Relaxed structures from a DFT study of these cases:
- H2 adsorbed on methylated amorphous SiO2 (a model of SiOCH), with 2.8 Si-CH3 and 1.4 OH per nm², carrying the product of O-H* + Ru(dmpd)2 → O-Ru(dmpd)* + Hdmpd
- the reaction Ru(dmpd)* + H2 → RuH* + Hdmpd on methylated amorphous SiO2 (a model of SiOCH), with 2.8 Si-CH3 and 1.4 OH per nm², carrying the product of O-H* + Ru(dmpd)2 → O-Ru(dmpd)* + Hdmpd
- the reaction Ru(dmpd)* + H2 → RuH(dmpd)* + H* (with that H on an atom that held the fragment) on methylated amorphous SiO2 (a model of SiOCH), with 2.8 Si-CH3 and 1.4 OH per nm², carrying the product of O-H* + Ru(dmpd)2 → O-Ru(dmpd)* + Hdmpd

They can include metastable forms and reference structures, such as a clean host or a free molecule. Learned potentials proposed many of the starting structures, and made any amorphous part.

A slab (C11H30O56RuSi29), relaxed in r2SCAN+rVV10 with the first 34 atoms held:
127
Lattice="12.0481 0 0 -0.1842 12.0409 0 0 0 30" pbc="T T F"
H 6.495 8.504 6
H 1.397 2.37 6.221
H 5.891 4.253 6.189
H 11.44 11.547 6.235
O 0.269 11.591 6.618
O 0.771 2.226 6.933
O 8.161 3.645 7.092
H 10.633 4.226 7.212
Si 6.606 3.958 7.436
Si 6.571 8.685 7.449
Si 0.771 0.764 7.654
O 7.192 10.182 7.744
H 2.94 4.14 7.884
Si 9.444 3.98 8.027
O 5.941 2.668 8.148
O 7.549 7.546 8.092
O 5.076 8.57 8.086
O 2.237 0.405 8.21
O 6.488 5.182 8.481
O 9.145 0.083 8.704
O 11.695 0.874 8.784
O 9.067 5.368 8.81
O 3.884 10.753 8.875
O 9.703 2.679 8.951
Si 7.654 6.183 8.968
Si 7.948 10.878 9.001
Si 3.326 0.06 9.346
Si 10.2 1.178 9.301
Si 4.285 9.267 9.312
O 8.806 9.659 9.647
O 2.968 8.441 9.835
O 6.863 11.426 10.101
O 5.329 9.28 10.562
O 2.308 11.819 10.685
Si 3.018 4.297 9.33
O 3.019 5.892 9.465
O 4.473 1.163 9.661
Si 5.368 2.513 9.67
O 4.386 3.744 9.99
O 1.803 3.599 10.148
O 7.306 6.461 10.518
Si 2.85 7.022 10.575
O 6.536 2.621 10.81
O 10.323 1.087 10.903
Si 9.201 9.482 11.213
O 1.404 6.788 11.277
O 11.727 3.261 11.533
O 10.678 10.031 11.48
O 4.132 7.033 11.583
Si 1.297 3.313 11.662
O 9.02 7.967 11.718
Si 7.093 11.467 11.715
Si 10.465 2.335 11.926
O 9.039 3.159 11.86
Si 4.968 8.401 11.917
Si 7.583 2.411 12.035
Si 7.676 7.092 11.951
Si 2.002 0.295 12.132
O 7.936 0.845 12.068
O 8.169 10.345 12.097
O 1.968 1.929 12.21
O 0.312 11.835 12.332
O 6.407 7.961 12.517
O 1.686 4.574 12.639
Si 1.157 6.119 12.74
O 5.86 11.269 12.742
Si 11.418 10.62 12.79
O 3.977 9.248 12.871
O 8.008 5.969 13.04
O 0.255 9.365 13.303
O 2.735 11.615 13.259
O 10.752 1.833 13.416
O 11.698 6.124 13.35
O 7.079 2.759 13.538
O 1.929 7.176 13.723
H 9.215 3.88 13.792
O 10.378 11.256 13.871
Si 3.354 10.283 13.956
Si 1.134 8.48 14.334
Si 5.965 11.248 14.406
Si 10.345 0.718 14.525
Si 8.499 5.788 14.583
H 7.11 9.128 14.641
O 9.147 4.289 14.665
H 8.283 10.432 14.79
O 6.236 0.725 14.931
O 8.791 1.037 14.868
Si 7.385 1.869 14.91
Si 11.308 6.469 14.93
O 2.262 9.497 14.881
O 4.531 10.716 14.949
O 9.721 6.813 14.962
C 7.272 10.128 15.046
H 6.21 5.562 15.425
O 0.076 7.839 15.383
H 11.458 4.145 15.729
C 7.103 6.108 15.732
H 6.865 7.174 15.717
O 11.306 0.878 15.795
H 0.885 5.067 16.079
C 11.842 5.112 16.052
H 7.179 10.077 16.134
H 6.314 3.471 16.421
C 7.175 2.806 16.476
H 10.726 9.569 16.497
H 8.055 3.385 16.743
H 7.344 5.837 16.761
H 11.495 5.3 17.071
H 6.972 2.076 17.262
C 10.356 10.121 17.359
Ru 11.199 0.026 17.523
H 0.894 9.318 17.469
H 9.287 10.007 17.504
H 8.462 11.555 18.194
H 8.942 1.299 18.265
C 9.364 0.304 18.396
C 0.489 9.399 18.478
C 11.26 10.19 18.476
H 0.294 8.378 18.82
H 1.246 9.841 19.127
C 10.34 0.204 19.45
C 11.055 11.146 19.509
H 10.374 2.306 19.875
H 11.856 11.232 20.238
C 10.569 1.36 20.383
H 11.586 1.379 20.776
H 9.877 1.302 21.229

A slab (C11H32O56RuSi29), relaxed in r2SCAN+rVV10 with the first 34 atoms held:
129
Lattice="12.0481 0 0 -0.1842 12.0409 0 0 0 30" pbc="T T F"
H 6.495 8.504 6
H 1.397 2.37 6.221
H 5.891 4.253 6.189
H 11.44 11.547 6.235
O 0.269 11.591 6.618
O 0.771 2.226 6.933
O 8.161 3.645 7.092
H 10.633 4.226 7.212
Si 6.606 3.958 7.436
Si 6.571 8.685 7.449
Si 0.771 0.764 7.654
O 7.192 10.182 7.744
H 2.94 4.14 7.884
Si 9.444 3.98 8.027
O 5.941 2.668 8.148
O 7.549 7.546 8.092
O 5.076 8.57 8.086
O 2.237 0.405 8.21
O 6.488 5.182 8.481
O 9.145 0.083 8.704
O 11.695 0.874 8.784
O 9.067 5.368 8.81
O 3.884 10.753 8.875
O 9.703 2.679 8.951
Si 7.654 6.183 8.968
Si 7.948 10.878 9.001
Si 3.326 0.06 9.346
Si 10.2 1.178 9.301
Si 4.285 9.267 9.312
O 8.806 9.659 9.647
O 2.968 8.441 9.835
O 6.863 11.426 10.101
O 5.329 9.28 10.562
O 2.308 11.819 10.685
Si 3.013 4.296 9.33
O 3.009 5.891 9.463
O 4.472 1.164 9.662
Si 5.366 2.516 9.669
O 4.382 3.746 9.989
O 1.802 3.594 10.149
O 7.309 6.46 10.518
Si 2.848 7.021 10.574
O 6.535 2.634 10.807
O 10.323 1.087 10.903
Si 9.2 9.487 11.216
O 1.404 6.79 11.281
O 11.725 3.257 11.537
O 10.674 10.037 11.496
O 4.135 7.027 11.577
Si 1.294 3.31 11.664
O 9.022 7.971 11.718
Si 7.09 11.473 11.714
Si 10.464 2.33 11.934
O 9.038 3.159 11.869
Si 4.973 8.393 11.912
Si 7.577 2.417 12.035
Si 7.681 7.091 11.951
Si 2 0.292 12.131
O 7.93 0.852 12.053
O 8.164 10.348 12.098
O 1.966 1.926 12.215
O 0.315 11.828 12.343
O 6.41 7.958 12.516
O 1.686 4.572 12.638
Si 1.158 6.118 12.743
O 5.857 11.28 12.744
Si 11.415 10.619 12.809
O 3.984 9.242 12.865
O 8.018 5.972 13.041
O 0.251 9.36 13.316
O 2.734 11.609 13.258
O 10.756 1.829 13.422
O 11.7 6.124 13.355
O 7.062 2.763 13.534
O 1.931 7.173 13.726
H 9.219 3.879 13.755
Si 3.359 10.273 13.945
O 10.393 11.256 13.9
Si 1.133 8.472 14.343
Si 5.958 11.263 14.407
Si 10.339 0.726 14.546
O 9.172 4.279 14.633
Si 8.513 5.773 14.581
H 7.067 9.131 14.669
O 8.757 1.005 14.801
H 8.269 10.414 14.757
O 6.206 0.74 14.94
Si 7.379 1.866 14.901
Si 11.317 6.454 14.94
O 2.273 9.486 14.875
O 4.524 10.719 14.947
O 9.729 6.799 14.978
C 7.259 10.136 15.047
H 6.235 5.491 15.431
O 0.088 7.824 15.399
H 11.451 4.129 15.741
C 7.111 6.066 15.732
H 6.843 7.124 15.707
H 1.269 11.772 15.722
O 11.175 0.913 15.868
H 1.841 0.406 16.03
H 0.9 5.031 16.05
C 11.857 5.092 16.05
H 7.191 10.11 16.138
C 7.247 2.774 16.492
H 6.348 3.389 16.534
H 8.116 3.392 16.696
H 7.362 5.81 16.762
H 10.768 9.125 16.907
Ru 0.433 0.126 17.114
H 11.54 5.285 17.078
H 9.465 10.299 17.161
H 7.165 2.016 17.276
H 2.996 9.942 17.329
C 10.284 9.766 17.643
H 3.646 11.559 17.598
H 0.819 9.423 17.83
C 3.054 10.76 18.046
C 0.586 10.391 18.267
C 11.238 10.739 18.276
H 9.962 0.245 18.367
H 9.848 9.131 18.422
C 1.696 11.262 18.453
H 2.546 1.233 18.591
C 10.796 12.033 18.646
C 1.685 0.594 18.768
H 3.592 10.409 18.931
H 11.34 0.489 19.535
H 1.076 0.916 19.601

A slab (C11H32O56RuSi29), relaxed in r2SCAN+rVV10 with the first 34 atoms held:
129
Lattice="12.0481 0 0 -0.1842 12.0409 0 0 0 30" pbc="T T F"
H 6.495 8.504 6
H 1.397 2.37 6.221
H 5.891 4.253 6.189
H 11.44 11.547 6.235
O 0.269 11.591 6.618
O 0.771 2.226 6.933
O 8.161 3.645 7.092
H 10.633 4.226 7.212
Si 6.606 3.958 7.436
Si 6.571 8.685 7.449
Si 0.771 0.764 7.654
O 7.192 10.182 7.744
H 2.94 4.14 7.884
Si 9.444 3.98 8.027
O 5.941 2.668 8.148
O 7.549 7.546 8.092
O 5.076 8.57 8.086
O 2.237 0.405 8.21
O 6.488 5.182 8.481
O 9.145 0.083 8.704
O 11.695 0.874 8.784
O 9.067 5.368 8.81
O 3.884 10.753 8.875
O 9.703 2.679 8.951
Si 7.654 6.183 8.968
Si 7.948 10.878 9.001
Si 3.326 0.06 9.346
Si 10.2 1.178 9.301
Si 4.285 9.267 9.312
O 8.806 9.659 9.647
O 2.968 8.441 9.835
O 6.863 11.426 10.101
O 5.329 9.28 10.562
O 2.308 11.819 10.685
Si 3.014 4.297 9.331
O 3.011 5.892 9.469
O 4.474 1.164 9.662
Si 5.367 2.515 9.67
O 4.383 3.745 9.989
O 1.801 3.598 10.15
O 7.307 6.463 10.517
Si 2.849 7.023 10.579
O 6.536 2.633 10.81
O 10.322 1.084 10.903
Si 9.206 9.483 11.211
O 1.406 6.794 11.289
O 11.726 3.256 11.538
O 10.687 10.021 11.47
O 4.133 7.033 11.584
Si 1.296 3.311 11.665
O 9.021 7.969 11.719
Si 7.094 11.467 11.715
Si 10.468 2.326 11.934
O 9.043 3.155 11.872
Si 4.969 8.401 11.917
Si 7.58 2.416 12.037
Si 7.676 7.094 11.951
Si 2.005 0.294 12.133
O 7.927 0.849 12.06
O 8.179 10.352 12.095
O 1.97 1.928 12.213
O 0.318 11.829 12.33
O 6.409 7.964 12.518
O 1.684 4.573 12.642
Si 1.158 6.118 12.75
O 5.867 11.263 12.747
Si 11.426 10.61 12.78
O 3.978 9.247 12.87
O 8.009 5.97 13.038
O 0.264 9.356 13.295
O 2.739 11.616 13.261
O 10.765 1.816 13.419
O 11.7 6.127 13.363
O 7.074 2.764 13.54
O 1.932 7.17 13.738
H 9.226 3.881 13.756
O 10.384 11.238 13.86
Si 3.358 10.283 13.955
Si 1.137 8.478 14.337
Si 5.965 11.252 14.412
Si 10.341 0.7 14.522
O 9.184 4.288 14.631
Si 8.51 5.775 14.575
H 7.067 9.121 14.723
H 8.277 10.398 14.713
O 8.772 1.003 14.815
O 6.22 0.733 14.933
Si 7.387 1.859 14.902
Si 11.306 6.475 14.941
O 2.268 9.494 14.879
O 9.717 6.813 14.969
O 4.532 10.712 14.953
C 7.279 10.139 15.054
H 6.242 5.455 15.433
O 0.073 7.85 15.391
C 7.106 6.051 15.728
H 6.815 7.102 15.696
O 11.222 0.873 15.834
H 11.446 4.16 15.773
H 0.884 5.074 16.093
C 11.841 5.129 16.076
H 7.258 10.158 16.147
H 11.281 10.213 16.329
C 7.259 2.763 16.495
H 6.343 3.352 16.554
H 8.114 3.407 16.683
H 10.54 10.406 16.68
H 7.363 5.808 16.76
H 11.507 5.337 17.096
H 7.212 2.002 17.279
H 1.806 10.099 17.319
Ru 11.577 11.702 17.286
H 0.295 8.392 17.949
C 1.339 10.841 17.96
H 0.102 2.33 18.069
H 2.015 11.625 18.271
C 0.402 1.348 18.422
H 1.461 1.243 18.61
H 9.922 2.05 18.799
C 0.299 10.357 18.807
C 0.006 8.884 18.878
H 10.997 8.684 19.062
C 11.478 0.624 19.157
C 11.413 11.252 19.393
C 10.17 1.271 19.519
H 9.351 0.551 19.556
H 0.585 8.43 19.687
H 10.549 10.784 19.858
H 10.255 1.744 20.502

A slab (C11H30O56RuSi29), relaxed in r2SCAN+rVV10 with the first 34 atoms held:
127
Lattice="12.0481 0 0 -0.1842 12.0409 0 0 0 30" pbc="T T F"
H 6.495 8.504 6
H 1.397 2.37 6.221
H 5.891 4.253 6.189
H 11.44 11.547 6.235
O 0.269 11.591 6.618
O 0.771 2.226 6.933
O 8.161 3.645 7.092
H 10.633 4.226 7.212
Si 6.606 3.958 7.436
Si 6.571 8.685 7.449
Si 0.771 0.764 7.654
O 7.192 10.182 7.744
H 2.94 4.14 7.884
Si 9.444 3.98 8.027
O 5.941 2.668 8.148
O 7.549 7.546 8.092
O 5.076 8.57 8.086
O 2.237 0.405 8.21
O 6.488 5.182 8.481
O 9.145 0.083 8.704
O 11.695 0.874 8.784
O 9.067 5.368 8.81
O 3.884 10.753 8.875
O 9.703 2.679 8.951
Si 7.654 6.183 8.968
Si 7.948 10.878 9.001
Si 3.326 0.06 9.346
Si 10.2 1.178 9.301
Si 4.285 9.267 9.312
O 8.806 9.659 9.647
O 2.968 8.441 9.835
O 6.863 11.426 10.101
O 5.329 9.28 10.562
O 2.308 11.819 10.685
Si 3.018 4.297 9.33
O 3.018 5.893 9.466
O 4.473 1.163 9.661
Si 5.368 2.513 9.67
O 4.386 3.745 9.99
O 1.804 3.599 10.147
O 7.306 6.46 10.518
Si 2.849 7.022 10.576
O 6.535 2.622 10.811
O 10.324 1.088 10.903
Si 9.201 9.483 11.213
O 1.403 6.79 11.278
O 11.726 3.264 11.531
O 10.678 10.031 11.482
O 4.132 7.033 11.584
Si 1.296 3.314 11.661
O 9.02 7.968 11.718
Si 7.094 11.468 11.715
Si 10.465 2.337 11.925
O 9.038 3.161 11.86
Si 4.968 8.401 11.918
Si 7.583 2.411 12.036
Si 7.676 7.092 11.951
Si 2.003 0.295 12.132
O 7.938 0.845 12.066
O 8.169 10.345 12.097
O 1.966 1.93 12.21
O 0.313 11.834 12.332
O 6.407 7.961 12.517
O 1.686 4.575 12.638
Si 1.157 6.12 12.741
O 5.862 11.271 12.743
Si 11.42 10.619 12.791
O 3.978 9.249 12.871
O 8.009 5.97 13.041
O 0.257 9.363 13.301
O 2.735 11.617 13.259
O 10.753 1.834 13.413
O 11.699 6.126 13.352
O 7.081 2.757 13.539
O 1.93 7.176 13.725
H 9.214 3.883 13.786
O 10.384 11.255 13.875
Si 3.355 10.284 13.956
Si 1.135 8.48 14.334
Si 5.966 11.249 14.407
Si 10.35 0.72 14.523
Si 8.5 5.788 14.583
H 7.114 9.128 14.632
O 9.149 4.289 14.661
H 8.284 10.433 14.794
O 6.24 0.725 14.936
O 8.794 1.033 14.866
Si 7.39 1.867 14.912
Si 11.309 6.471 14.932
O 2.263 9.499 14.881
O 9.722 6.813 14.964
C 7.272 10.125 15.045
O 4.531 10.718 14.95
H 6.209 5.567 15.422
O 0.077 7.841 15.384
H 11.452 4.148 15.737
C 7.104 6.107 15.733
H 6.871 7.174 15.723
O 11.31 0.891 15.792
H 0.886 5.063 16.074
C 11.843 5.114 16.054
H 7.176 10.067 16.132
H 6.348 3.486 16.433
C 7.196 2.803 16.481
H 10.739 9.598 16.521
H 8.088 3.363 16.748
H 7.343 5.829 16.76
H 11.504 5.308 17.075
H 6.98 2.073 17.265
H 0.934 9.373 17.441
C 10.386 10.152 17.389
Ru 11.229 0.057 17.53
H 9.32 10.035 17.558
H 8.988 1.33 18.312
H 8.508 11.585 18.259
C 9.413 0.336 18.441
C 0.549 9.449 18.458
C 11.315 10.23 18.485
H 0.369 8.425 18.802
H 1.317 9.896 19.091
C 10.41 0.243 19.476
C 11.13 11.19 19.518
H 10.48 2.351 19.878
H -0.1 11.282 20.228
C 10.655 1.407 20.397
H 11.67 1.411 20.795
H 9.956 1.37 21.238

A slab (C11H32O56RuSi29), relaxed in r2SCAN+rVV10 with the first 34 atoms held:
129
Lattice="12.0481 0 0 -0.1842 12.0409 0 0 0 30" pbc="T T F"
H 6.495 8.504 6
H 1.397 2.37 6.221
H 5.891 4.253 6.189
H 11.44 11.547 6.235
O 0.269 11.591 6.618
O 0.771 2.226 6.933
O 8.161 3.645 7.092
H 10.633 4.226 7.212
Si 6.606 3.958 7.436
Si 6.571 8.685 7.449
Si 0.771 0.764 7.654
O 7.192 10.182 7.744
H 2.94 4.14 7.884
Si 9.444 3.98 8.027
O 5.941 2.668 8.148
O 7.549 7.546 8.092
O 5.076 8.57 8.086
O 2.237 0.405 8.21
O 6.488 5.182 8.481
O 9.145 0.083 8.704
O 11.695 0.874 8.784
O 9.067 5.368 8.81
O 3.884 10.753 8.875
O 9.703 2.679 8.951
Si 7.654 6.183 8.968
Si 7.948 10.878 9.001
Si 3.326 0.06 9.346
Si 10.2 1.178 9.301
Si 4.285 9.267 9.312
O 8.806 9.659 9.647
O 2.968 8.441 9.835
O 6.863 11.426 10.101
O 5.329 9.28 10.562
O 2.308 11.819 10.685
Si 3.015 4.302 9.333
O 2.994 5.895 9.487
O 4.471 1.167 9.664
Si 5.37 2.516 9.675
O 4.386 3.75 9.988
O 1.805 3.601 10.157
O 7.294 6.473 10.51
Si 2.841 7.03 10.597
O 6.53 2.63 10.829
O 10.328 1.082 10.901
Si 9.213 9.478 11.208
O 1.409 6.799 11.332
O 10.699 10.013 11.451
O 11.732 3.252 11.552
O 4.132 7.039 11.594
Si 1.3 3.319 11.671
O 9.021 7.964 11.716
Si 7.104 11.465 11.714
Si 10.47 2.319 11.935
O 9.049 3.155 11.863
Si 7.669 7.097 11.943
Si 4.969 8.408 11.921
Si 7.591 2.412 12.047
Si 2.01 0.299 12.13
O 7.94 0.846 12.059
O 8.189 10.35 12.092
O 1.985 1.937 12.222
O 0.318 11.848 12.324
O 6.41 7.974 12.518
O 1.685 4.572 12.664
Si 1.161 6.122 12.796
Si 11.447 10.602 12.758
O 5.879 11.264 12.75
O 3.978 9.257 12.871
O 7.978 5.95 13.012
O 0.333 9.363 13.223
O 2.75 11.63 13.256
O 10.757 1.799 13.416
O 11.709 6.107 13.426
O 7.122 2.745 13.567
H 9.256 3.907 13.755
O 1.931 7.171 13.789
O 10.399 11.206 13.84
Si 3.364 10.294 13.959
Si 1.141 8.512 14.338
Si 5.989 11.239 14.415
Si 10.386 0.659 14.524
Si 8.492 5.794 14.549
O 9.221 4.332 14.622
H 1.225 2.384 14.665
H 7.063 9.094 14.71
H 8.289 10.356 14.718
O 6.263 0.718 14.945
O 8.824 0.961 14.855
Si 7.446 1.83 14.924
H 3.702 3.461 14.928
O 9.656 6.893 14.898
O 2.272 9.523 14.888
O 4.543 10.725 14.949
H 0.612 2.839 15.007
Si 11.247 6.571 14.959
C 7.285 10.107 15.05
H 3.529 1.168 15.242
H 6.243 5.396 15.407
O 0.023 7.944 15.358
C 7.084 6.023 15.706
H 6.754 7.064 15.677
O 11.318 0.752 15.803
H 2.784 4.597 15.93
C 3.459 3.74 15.955
H 11.196 4.381 16.122
H 7.261 10.116 16.143
C 3.052 1.242 16.214
Ru 0.97 1.649 16.27
H 0.708 5.2 16.298
C 11.676 5.347 16.263
H 4.384 4.067 16.437
C 7.349 2.74 16.515
H 6.455 3.357 16.582
C 2.885 2.568 16.705
H 8.225 3.359 16.691
H 7.35 5.786 16.737
H 3.289 0.41 16.864
H 11.373 5.757 17.231
H 7.289 1.984 17.302
C 1.977 2.839 17.76
H 1.778 3.89 17.952
C 1.076 0.53 18.105
H 1.804 11.992 18.094
C 1.06 1.919 18.377
H 0.007 12.016 18.397
H 11.741 3.539 18.817
H 11.062 1.912 19.013
C 11.958 2.52 19.138
H 0.15 2.539 20.206

A slab (C11H32O56RuSi29), relaxed in r2SCAN+rVV10 with the first 34 atoms held:
129
Lattice="12.0481 0 0 -0.1842 12.0409 0 0 0 30" pbc="T T F"
H 6.495 8.504 6
H 1.397 2.37 6.221
H 5.891 4.253 6.189
H 11.44 11.547 6.235
O 0.269 11.591 6.618
O 0.771 2.226 6.933
O 8.161 3.645 7.092
H 10.633 4.226 7.212
Si 6.606 3.958 7.436
Si 6.571 8.685 7.449
Si 0.771 0.764 7.654
O 7.192 10.182 7.744
H 2.94 4.14 7.884
Si 9.444 3.98 8.027
O 5.941 2.668 8.148
O 7.549 7.546 8.092
O 5.076 8.57 8.086
O 2.237 0.405 8.21
O 6.488 5.182 8.481
O 9.145 0.083 8.704
O 11.695 0.874 8.784
O 9.067 5.368 8.81
O 3.884 10.753 8.875
O 9.703 2.679 8.951
Si 7.654 6.183 8.968
Si 7.948 10.878 9.001
Si 3.326 0.06 9.346
Si 10.2 1.178 9.301
Si 4.285 9.267 9.312
O 8.806 9.659 9.647
O 2.968 8.441 9.835
O 6.863 11.426 10.101
O 5.329 9.28 10.562
O 2.308 11.819 10.685
Si 3.02 4.297 9.33
O 3.021 5.893 9.465
O 4.473 1.163 9.661
Si 5.369 2.512 9.67
O 4.387 3.744 9.991
O 1.805 3.601 10.149
O 7.306 6.458 10.518
Si 2.85 7.022 10.575
O 6.535 2.617 10.813
O 10.325 1.089 10.903
Si 9.203 9.479 11.211
O 1.402 6.789 11.276
O 11.726 3.265 11.53
O 10.683 10.021 11.471
O 4.13 7.034 11.585
Si 1.295 3.315 11.662
O 9.021 7.964 11.716
Si 7.096 11.466 11.714
Si 10.466 2.338 11.927
O 9.038 3.161 11.856
Si 4.968 8.401 11.917
Si 7.585 2.409 12.037
Si 7.677 7.09 11.951
Si 1.999 0.295 12.131
O 7.94 0.842 12.07
O 8.168 10.34 12.095
O 1.964 1.929 12.209
O 0.31 11.832 12.331
O 6.407 7.959 12.516
O 1.685 4.576 12.639
Si 1.157 6.121 12.74
O 5.862 11.27 12.741
Si 11.408 10.622 12.785
O 3.98 9.249 12.872
O 8.012 5.971 13.043
O 0.242 9.371 13.317
O 2.732 11.617 13.259
O 10.752 1.845 13.418
O 11.699 6.126 13.355
O 7.088 2.756 13.542
O 1.927 7.183 13.72
H 9.217 3.878 13.797
O 10.347 11.261 13.838
Si 3.356 10.286 13.954
Si 1.132 8.484 14.335
Si 5.968 11.247 14.404
Si 10.363 0.719 14.526
Si 8.504 5.79 14.585
H 7.121 9.126 14.617
O 9.156 4.294 14.667
H 8.283 10.435 14.808
O 6.253 0.72 14.936
O 8.81 1.049 14.887
Si 7.398 1.868 14.916
Si 11.313 6.466 14.934
O 2.264 9.5 14.88
O 4.53 10.723 14.948
O 9.727 6.815 14.97
C 7.269 10.119 15.042
H 6.219 5.551 15.432
O 0.084 7.836 15.392
C 7.106 6.11 15.733
H 6.857 7.173 15.705
O 11.369 0.816 15.752
H 11.448 4.146 15.753
H 0.89 5.054 16.071
C 11.847 5.112 16.06
H 7.157 10.049 16.127
H 6.276 3.439 16.42
C 7.166 2.811 16.476
H 10.572 9.213 16.634
H 0.654 11 16.645
H 8.022 3.431 16.731
H 7.349 5.852 16.765
H 11.518 5.315 17.082
H 0.931 11.491 17.232
H 7.001 2.083 17.273
C 10.244 9.912 17.398
Ru 11.185 11.773 17.395
H 9.169 10.016 17.456
H 0.481 8.602 17.832
H 9.215 1.406 17.894
H 8.533 11.705 17.923
C 9.504 0.383 18.117
C 11.06 9.97 18.577
C 0.118 8.977 18.789
C 10.414 0.239 19.214
H 11.785 8.117 19.348
H 0.953 9.402 19.347
H 10.748 2.348 19.413
C 10.958 11.074 19.459
C 10.796 1.447 20.025
H 11.709 11.126 20.242
H 11.797 1.362 20.449
H 10.084 1.577 20.847

A slab (C11H30O56RuSi29), relaxed in r2SCAN+rVV10 with the first 34 atoms held:
127
Lattice="12.0481 0 0 -0.1842 12.0409 0 0 0 30" pbc="T T F"
H 6.495 8.504 6
H 1.397 2.37 6.221
H 5.891 4.253 6.189
H 11.44 11.547 6.236
O 0.269 11.59 6.618
O 0.771 2.226 6.933
O 8.161 3.645 7.092
H 10.634 4.226 7.212
Si 6.606 3.958 7.436
Si 6.571 8.685 7.449
Si 0.771 0.764 7.654
O 7.192 10.182 7.744
H 2.94 4.14 7.884
Si 9.444 3.98 8.027
O 5.941 2.668 8.148
O 7.549 7.546 8.092
O 5.076 8.57 8.086
O 2.237 0.405 8.21
O 6.488 5.182 8.481
O 9.145 0.083 8.704
O 11.695 0.874 8.784
O 9.067 5.368 8.81
O 3.884 10.753 8.875
O 9.703 2.679 8.951
Si 7.654 6.183 8.968
Si 7.948 10.878 9
Si 3.326 0.06 9.346
Si 10.2 1.178 9.301
Si 4.285 9.267 9.312
O 8.806 9.659 9.647
O 2.968 8.441 9.835
O 6.863 11.426 10.101
O 5.329 9.28 10.562
O 2.308 11.819 10.685
Si 3.015 4.296 9.331
O 3.008 5.891 9.466
O 4.472 1.165 9.663
Si 5.368 2.515 9.671
O 4.384 3.747 9.99
O 1.805 3.594 10.155
O 7.304 6.465 10.514
Si 2.85 7.022 10.577
O 6.533 2.631 10.814
O 10.321 1.083 10.903
Si 9.199 9.485 11.216
O 1.409 6.79 11.288
O 11.723 3.251 11.535
O 10.672 10.038 11.497
O 4.137 7.028 11.579
Si 1.291 3.311 11.666
O 9.02 7.968 11.718
Si 7.088 11.469 11.716
Si 10.463 2.322 11.936
O 9.039 3.153 11.874
Si 7.677 7.092 11.948
Si 4.972 8.396 11.915
Si 7.577 2.412 12.041
Si 2.001 0.289 12.13
O 7.93 0.848 12.056
O 8.163 10.345 12.098
O 1.967 1.928 12.226
O 0.314 11.832 12.335
O 6.41 7.961 12.517
O 1.672 4.571 12.649
Si 1.149 6.123 12.749
O 5.857 11.278 12.748
Si 11.423 10.617 12.807
O 3.981 9.237 12.871
O 8.001 5.957 13.026
O 2.742 11.604 13.247
O 11.684 6.136 13.342
O 0.268 9.358 13.295
O 10.763 1.819 13.421
O 7.069 2.756 13.545
H 9.21 3.877 13.741
O 1.921 7.167 13.745
O 10.412 11.255 13.908
Si 3.356 10.269 13.954
Si 1.127 8.479 14.35
Si 5.96 11.258 14.414
Si 10.348 0.717 14.553
H 2.896 2.879 14.597
O 9.169 4.277 14.621
Si 8.492 5.764 14.566
H 7.06 9.127 14.703
H 8.272 10.402 14.728
O 8.768 0.99 14.813
O 6.211 0.74 14.943
Si 7.392 1.854 14.911
Si 11.285 6.486 14.92
O 2.266 9.492 14.882
O 4.525 10.717 14.949
O 9.695 6.806 14.955
C 7.269 10.14 15.051
H 2.575 0.581 15.326
H 6.221 5.439 15.411
O 0.055 7.843 15.386
H 4.397 2.883 15.492
C 3.329 3.106 15.573
H 11.393 4.157 15.669
C 7.082 6.037 15.712
H 6.789 7.088 15.676
H 3.205 4.172 15.769
O 11.191 0.926 15.872
H 0.857 5.028 16.019
C 11.815 5.102 16.018
H 7.237 10.143 16.143
C 2.43 0.862 16.365
C 7.29 2.758 16.507
C 2.712 2.244 16.639
H 6.415 3.404 16.572
H 8.181 3.348 16.704
H 7.334 5.796 16.745
Ru 0.644 1.802 16.763
H 11.493 5.265 17.049
H 2.693 0.068 17.056
H 7.194 1.997 17.285
C 2.224 2.856 17.826
H 2.341 3.935 17.885
H 1.624 0.105 18.609
C 0.889 0.903 18.589
C 1.268 2.288 18.714
H 12.007 0.635 19.088
H 0.583 4.247 19.327
C 0.528 3.206 19.646
H 11.526 2.915 19.715
H 0.947 3.135 20.654
